Ru4Rh5 [I4/mmm] was studied in DFT-r2SCAN, where its absorptive part of the interband relative permittivity at 0.5 eV equals 335, its absorptive part of the interband relative permittivity at 0.75 eV equals 154, its absorptive part of the interband relative permittivity at 1 eV equals 90, its absorptive part of the interband relative permittivity at 1.25 eV equals 67, its absorptive part of the interband relative permittivity at 1.5 eV equals 56 and its absorptive part of the interband relative permittivity at 2 eV equals 40.
Within DFT-r2SCAN, LaMg$_{6}$Zn$_{6}$ [No. 71] is found to have an absorptive part of the interband relative permittivity at 0.5 eV of 87, an absorptive part of the interband relative permittivity at 0.75 eV of 67, an absorptive part of the interband relative permittivity at 1 eV of 58, an absorptive part of the interband relative permittivity at 1.25 eV of 54, an absorptive part of the interband relative permittivity at 1.5 eV of 54 and an absorptive part of the interband relative permittivity at 2 eV of 26.